With rVV10, we obtain for Sn₄Se₅S₃ in No. 6 (remark: doubtful) a CBM effective mass of 0.34 mₑ.
With DFT (LDA), we obtain for KInP₂S₇ in No. 5 a CBM effective mass of 1.02 mₑ.
Calculations on CaK₂I₄ in No. 12 with EV93 (remark: doubtful) yield a CBM effective mass of 0.84 mₑ.
With DFT-PBEsol, we obtain for Ag₂VPO₆ in No. 12 (remark: doubtful) a CBM effective mass of 3.57 mₑ.
With vdW-DF3-opt2, we obtain for In₃Al₂P₃As₂ in No. 8 a CBM effective mass of 0.08 mₑ.
With r2SCAN+D3(BJ), we obtain for C₅H₅Cl₃Ti in No. 11 (at 0.5 GPa) (remark: doubtful) a CBM effective mass of 4.25 mₑ.
Calculations on wolframite-type GaTaO₄ (+2% biaxial strain in the (010) plane) with hybrid DFT (HSE06) yield a CBM effective mass of 0.85 mₑ.
With DFT (r2SCAN), we obtain for Rb2SI4 in I4/mmm a CBM effective mass of 0.55 mₑ.
Calculations on MnGe₃SSe₃ in No. 8 with DFT (r2SCAN) (remark: not the ground state) yield a CBM effective mass of 0.21 mₑ.
With DFT-PBEsol, we obtain for Ga₂AlAs₃ in No. 21 a CBM effective mass of 0.06 mₑ.
Calculations on HgWO₄ in No. 88 with DFT (r2SCAN) yield a CBM effective mass of 0.57 mₑ.
Calculations on C₄₆H₅₄Si₂ in No. 2 (at 2 GPa) with non-SCC DFTB+LJ (tight binding) (remark: doubtful) yield a CBM effective mass of 8.24 mₑ.
Calculations on SiO₂ in No. 136 (on the lattice of GeO2) with GLLB-SC yield a CBM effective mass of 0.35 mₑ. When SiO2 (amorphous) is measured, the electron mass is 0.5 m_e (film, tunnelling effective mass, thermally grown thin oxide, Fowler-Nordheim tunnelling).
Calculations on In₂Ga₂SSe₃ in No. 6 (-3.6% biaxial strain in the (001) plane, other dimensions held) with vdW-DF-C09 yield a CBM effective mass of 0.18 mₑ.
With hybrid DFT (HSE06), we obtain for Zn₆Hg₂S₆TeSe in No. 44 (-0.8% biaxial strain in the (001) plane) a CBM effective mass of 0.15 mₑ.
Calculations on YAgTeSe in No. 10 with DFT-PBEsol (remark: doubtful: the gap is so narrow that the bands may be inverted) yield a CBM effective mass of 0.23 mₑ.